DFT results

crystal	system	theory	remark	initial-state O 1s binding-energy shift (relative to its element's mean in the defect-free film) [eV]	initial-state O 1s binding-energy shift (relative to the same atom without the defect) [eV]
amorphous InGaZnO4 with a low mass density of 5.53 g cm⁻³	O atom (bonded to 1 In, 1 Ga and 1 Zn; 3.96 Å from the defect) at an O vacancy holding one H (charge -1; as H on metal; the missing O was bonded to 1 In and 2 Ga; nearest metals Ga at 1.6 Å, In at 2.1 Å, Ga at 2.5 Å, Zn at 3.4 Å and In at 3.5 Å)	r²SCAN	not checked against measurements; a learned potential made the glass; metals trap two of the electrons, and in HSE06 such forms are almost never as stable as charge +1; includes a lasting rearrangement of the glass; without the cell's charged background, about 0.2 eV higher per unit of positive charge; with the core hole its sign may differ	-0.38	-0.29